r²SCAN predicts that Fe$_{Hf}$ in monoclinic HfO$_2$ (net magnetization 4 μB (q = 0), 5 μB (q = -1)) (remark: the spin is unsure; such energies were too low in their lab check) has a vertical emission energy if radiative (electron capture at charge 0) of 2.87 eV.
DD-r2SCAN gives F$_{i}$ in baddeleyite (ZrO$_2$) (total spin moment of 1 μB in the 0 charge state and 0 μB in the -1 charge state, with a metastable structure in the -1 charge state) (remark: the host also self-traps holes; such values missed their lab check) a vertical emission energy if radiative (hole capture at charge -1) of 0.54 eV and a vertical photoionization energy (hole release from charge 0) of 3.99 eV.
r²SCAN gives Cl$_{Si}$ in Si-I (net magnetization 0 μB (q = +1), 1 μB (q = 0)) (remark: the spin is unsure; may be a broken-symmetry spin state; such energies were too low in their lab check) a vertical emission energy if radiative (electron capture at charge +1) of 0.22 eV, a vertical photoionization energy (electron release from charge 0) of 0.42 eV, a vertical emission energy if radiative (hole capture at charge 0) of 0.36 eV and a vertical photoionization energy (hole release from charge +1) of 0.56 eV.
HSE06 predicts that Ir$_{i}$ in 4H-SiC in #186 (net magnetization 0 μB (q = +3), 1 μB (q = +2)) (remark: one charge is never the lowest (negative U); such energies were too low in their lab check) has a vertical emission energy if radiative (electron capture at charge +3) of 1.50 eV, a vertical photoionization energy (electron release from charge +2) of 2.36 eV, a vertical emission energy if radiative (hole capture at charge +2) of 0.78 eV and a vertical photoionization energy (hole release from charge +3) of 1.64 eV.
HISS gives Cu$_{In}$ in c-In$_2$O$_3$ (at the In site with 6 O neighbors (average distance 2.19 Å), spin moment 2 μB in the 0 charge state and 1 μB in the -1 charge state, with the 0 charge state in a metastable structure) (remark: the host also self-traps holes; such values missed their lab check) a vertical emission energy if radiative (hole capture at charge -1) of 0.48 eV and a vertical photoionization energy (hole release from charge 0) of 2.56 eV.
r²SCAN predicts that Mg$_{Si}$ in quartz (SiO$_2$) in #154 (net magnetization 1 μB (q = -1), 0 μB (q = -2)) (remark: such energies were too low in their lab check) has a vertical emission energy if radiative (electron capture at charge -1) of 3.47 eV, a vertical photoionization energy (electron release from charge -2) of 4.81 eV, a vertical emission energy if radiative (hole capture at charge -2) of 1.79 eV and a vertical photoionization energy (hole release from charge -1) of 3.14 eV.
HISS gives Mg$_{Ga}$ in β-Ga$_2$O$_3$ (Ga site with 6 O ligands, mean bond length 2.00 Å, net spin moment 1 μB when the charge is 0 and 0 μB when it is -1) (remark: this level is far from its measurements; such values missed their lab check) a vertical emission energy if radiative (electron capture at charge 0) of 2.42 eV and a vertical photoionization energy (electron release from charge -1) of 5.33 eV.
HSE06 gives Ni$_{Ge}$ in alpha-Ge (net magnetization 1 μB (q = -1), 2 μB (q = -2)) (remark: the spin is unsure; such energies were too low in their lab check) a vertical emission energy if radiative (electron capture at charge -1) of 0.35 eV, a vertical photoionization energy (electron release from charge -2) of 0.49 eV, a vertical emission energy if radiative (hole capture at charge -2) of 0.31 eV and a vertical photoionization energy (hole release from charge -1) of 0.44 eV.
DD-r2SCAN predicts that V$_{N}$–Ge$_{Si}$ in beta-Si$_3$N$_4$ (at the N site with 3 Si neighbors (average distance 1.73 Å), spin moment 0 μB in the +1 charge state and 1 μB in the 0 charge state, with the +1 charge state in a metastable structure) (remark: such values missed their lab check) has a vertical emission energy if radiative (electron capture at charge +1) of 2.64 eV, a vertical photoionization energy (electron release from charge 0) of 4.86 eV, a vertical emission energy if radiative (hole capture at charge 0) of 2.09 eV and a vertical photoionization energy (hole release from charge +1) of 4.31 eV.
HSE06 gives V$_{Zn}$ in InGaZnO$_4$ in #10 (cation-ordered cell, M = 0 μB at charge 0, M = 1 μB at charge -1, metastable structure in charge state 0) (remark: one charge is never the lowest (negative U); may be a broken-symmetry spin state; such energies were too low in their lab check) a vertical emission energy if radiative (electron capture at charge 0) of 1.33 eV and a vertical photoionization energy (hole release from charge 0) of 1.69 eV.
HSE06 gives Cu on Hf's site in HfZrO4 in Pc (net spin 1 μB at charge -2 and 0 μB at charge -3) (remark: such energies were too low in their lab check) a vertical emission energy if radiative (electron capture at charge -2) of 0.60 eV and a vertical photoionization energy (electron release from charge -3) of 3.07 eV.
DD-r2SCAN predicts that C on Si's site next to a vacancy of Si in zinc-blende SiGe in F-43m (an ordered alloy, net spin 0 μB at charge 0 and 1 μB at charge -1) (remark: the same atoms are lower as another defect; the spin is unsure; a lower electronic state was found; such values missed their lab check) has a vertical emission energy if radiative (electron capture at charge 0) of 0.58 eV, a vertical photoionization energy (electron release from charge -1) of 0.93 eV, a vertical emission energy if radiative (hole capture at charge -1) of 0.16 eV and a vertical photoionization energy (hole release from charge 0) of 0.52 eV.
HISS predicts that V$_{N}$ in wurtzite GaN (net magnetization 1 μB (q = +2), 0 μB (q = +1)) (remark: one charge is never the lowest (negative U); such values missed their lab check) has a vertical emission energy if radiative (electron capture at charge +2) of 2.19 eV and a vertical photoionization energy (hole release from charge +2) of 1.87 eV.
HSE06 gives V$_{P}$ in zinc blende InP (net magnetization 0 μB (q = +3), 1 μB (q = +2)) (remark: one charge is never the lowest (negative U); such energies were too low in their lab check) a vertical emission energy if radiative (electron capture at charge +3) of 0.43 eV and a vertical photoionization energy (hole release from charge +3) of 0.92 eV.
r²SCAN predicts that V$_{Ga}$ in ZB GaAs (net magnetization 3 μB (q = 0), 2 μB (q = -1)) (remark: the spin is unsure; such energies were too low in their lab check) has a vertical emission energy if radiative (electron capture at charge 0) of 0.69 eV and a vertical photoionization energy (hole release from charge 0) of 0.27 eV.
HSE06 predicts that V$_{O}$ in hexagonal La$_2$O$_3$ in #164 (O site with 6 La ligands, mean bond length 2.73 Å, net spin moment 1 μB when the charge is +1 and 0 μB when it is 0) (remark: the host also self-traps holes; such energies were too low in their lab check) has a vertical emission energy if radiative (hole capture at charge 0) of 3.48 eV and a vertical photoionization energy (hole release from charge +1) of 4.77 eV.
DD-r2SCAN predicts that Fe$_{Al}$ in sapphire (Al$_2$O$_3$) (net magnetization 5 μB (q = 0), 4 μB (q = -1)) (remark: such values missed their lab check) has a vertical emission energy if radiative (electron capture at charge 0) of 3.61 eV, a vertical photoionization energy (electron release from charge -1) of 6.03 eV, a vertical emission energy if radiative (hole capture at charge -1) of 4.12 eV and a vertical photoionization energy (hole release from charge 0) of 6.54 eV.